Simulation summary

## tetragonal ordered Mg0.5Zn0.5Pd in No. 123, (110)-oriented surface, 8.3 Å film
r2SCAN meta-GGA results
work function: 4.16 eV

## tetragonal MnTa2 in No. 139, (001)-oriented surface, 14.5 Å film
HSE06 hybrid DFT results
work function: 4.39 eV

## ScZnSn in Pnma, (010) surface, 8.6 Å film
r2SCAN+SOC results
work function: 4.29 eV

## monoclinic GeLa6Te5 in No. 12, (010)-oriented surface, 13.5 Å film
HSE06 hybrid DFT results
work function: 2.79 eV